Calculated properties

| crystal | case | theory | remark | result |
|---|---|---|---|---|
| amorphous InGaZnO_x (In/Ga/Zn molar ratio 10/1/1) | O atom (neighbours Zn at 2.02 Å (which has 4 O), In at 2.05 Å (5 O), In at 2.12 Å (6 O)), pristine structure from quench run 6, 1 eV line broadening, absolute energy scale set by the measured peak of ZnO | r²SCAN with half a core hole | not checked against measurements; a learned potential made the glass | peak absorption cross section at the oxygen K edge (1st peak out of 2) 0.93 Mb; O K-edge XANES peak height (absolute cross section, 2nd of 2 peaks) 1.13 Mb |
| amorphous InGaZnO_x (In/Ga/Zn molar ratio 3/1/1) | In atom (with a share of the trapped electrons; neighbours O at 2.16, 2.17, 2.30 and 2.36 Å; nearest metal Ga at 2.66 Å; 4.73 Å from the defect) at an O vacancy holding one H (charge -1; as H on metal; the missing O was bonded to 2 In and 1 Ga; nearest metals In at 2.0 Å, Ga at 2.2 Å, In at 2.3 Å, In at 3.4 Å and Ga at 3.6 Å) | r²SCAN | such values missed their lab check, which had only other elements; a learned potential made the glass; metals trap two of the electrons, and in HSE06 such forms are almost never as stable as charge +1 | ¹¹⁵In quadrupolar coupling constant C_Q -302 MHz; ηQ 0.41 |
| amorphous In-Ga-Zn oxide (In:Ga:Zn = 1:4:1) | Ga atom (bonded to 5 O; 2.38 Å from the defect) (the lower in coupling of 2 such) at interstitial H (charge +1; as a hydroxyl; nearest metals Ga at 2.4 Å, Ga at 2.4 Å, Zn at 2.4 Å, Ga at 2.8 Å and Zn at 3.1 Å) | LAK on r²SCAN geometries | such values missed their lab check; a learned potential made the glass | ⁷¹Ga NMR quadrupolar coupling parameter C_Q -8.6 MHz |
| bare TiN(100) | one impact of a neutral 25 eV Ar atom, incident along the normal, on a line that passes 0.63 Å from N at the top and 1.49 Å from Ti 0.2 Å below the top, slab at 0 K, depths below the host's highest atom, negative above it | r²SCAN molecular dynamics | one trajectory, not a mean | projectile depth after 1.2 fs -3.82 angstrom; projectile depth after 7.1 fs -3.17 angstrom; projectile depth after 13 fs -2.52 angstrom; projectile depth after 19.1 fs -1.87 angstrom; projectile depth after 26 fs -1.24 angstrom; projectile depth after 32.6 fs -0.83 angstrom |